First-principles data

## the reaction RhF* → Rh* + F* on Rh(111) precovered with 15.9 Si per nm², 1.01 nm² cell
RPBE//rev-vdW-DF2 results
remark: this method puts whole depositions too far uphill
reaction energy E_rxn, non-interacting separate adsorbates: -0.58 eV

## near-interfacial V_O in an amorphous HfO2/InGa3Zn2O8 bilayer, both layers amorphous, d = 5.5 Å from interface 2 into a-HfO2, local coordination 4 × Hf
DFT-HSE06 results
remark: one site in one model
M_tot (spin) for charge state +2: 0.00 μB
smallest Hf-Hf interatomic distance across the vacant site (charge state +2): 3.56 Å

## monoclinic ZrO2, N_O, charge 0, spin 1/2, on the O site with 3 Zr at a mean 2.09 Å, about C1 symmetry, nucleus: O with 3 Zr at 2.05 to 2.16 Å, 2.83 Å from the atom with the most spin
DFT-HSE06 results
remark: this charge is never the stable one
¹⁷O hyperfine coupling (A_xx + A_yy + A_zz)/3: -8.13 MHz
anisotropic ¹⁷O hyperfine coupling constant b (A∥ = a + 2b): -5.01 MHz
¹⁷O nuclear quadrupole coupling e²Qq/h: -0.67 MHz
EFG asymmetry parameter η: 0.34
local spin population from Voronoi analysis: 0.030 electrons
integrated s spin density inside the atomic PAW sphere: 0.001 electrons

## amorphous In-Ga-Zn oxide (In:Ga:Zn = 1:1:4), O atom (bonded to 2 In and 2 Zn; 2.90 Å from the defect) at an O vacancy holding one H (charge +1; as H on metal; the missing O was bonded to 4 Zn; nearest metals Zn at 2.1 Å, Zn at 2.3 Å, Zn at 2.4 Å, Zn at 2.6 Å and Zn at 3.3 Å)
LAK on r2SCAN geometries results
remark: such values missed their lab check; a learned potential made the glass; includes a lasting rearrangement of the glass
¹⁷O C_Q: -2.23 MHz